When a single Ru adatom on Cu(111) with Sn in a quarter of its top layer is calculated with DFT-PBEsol (remark: the same calculation in r2SCAN+rVV10 missed its lab check on metal adatoms; functionals disagree on its spin; the added element's arrangement is assumed), the adsorption energy referenced to the isolated gas-phase atom (negative if bound) is -4.717 eV.
When a single Co atom adsorbed on the Ru(0001) surface at a biaxial tensile strain of 3% is calculated with DFT-PBEsol (remark: the same calculation in r2SCAN+rVV10 missed its lab check on metal adatoms), the adsorption energy referenced to the isolated gas-phase atom (negative if bound) is -4.975 eV.
We ran RPBE on a Cu monomer on Mo(100) (remark: the same calculation in r2SCAN+rVV10 missed its lab check on metal adatoms) and found that its adsorption energy referenced to the isolated gas-phase atom (negative if bound) is -3.197 eV.
When a Si monomer on Ta(110) is calculated with RPBE (remark: not checked against measurements), the adsorption energy referenced to the isolated gas-phase atom (negative if bound) is -5.072 eV.
We ran RPBE on a single W adatom on W(110) under 3% of biaxial tension (remark: the same calculation in r2SCAN+rVV10 missed its lab check on metal adatoms) and found that its adsorption energy referenced to the isolated gas-phase atom (negative if bound) is -6.669 eV.